DFT results

compound & space group & case & method & remark & result \\
\hline
W5Si3 & I4/mcm & - & RPBE & +2.14 eV on another face & carbon adsorption energy minus oxygen adsorption energy calculated with the RPBE functional 2.45 eV \\
NaLuS$_{2}$ & R$\bar{3}$m & - & r2SCAN meta-GGA & - & net magnetic moment μ 0.00 Bohr magnetons per atom \\
BiGa$_{2}$S$_{4}$ (110) & P4/nnc & - & band alignment in G0W0 (on r2SCAN's bands) & - & G0W0 ionization potential 6.42 eV; electron affinity from one-shot GW 2.76 eV \\
Sc5Se6 & C2/m & compare: mixture & DFT (PBEsol) & - & V$_{PBEsol}$ 20.90 Å³ per atom; energy of formation ΔE$_{f}$ (GGA-PBEsol) -1.770 eV/atom \\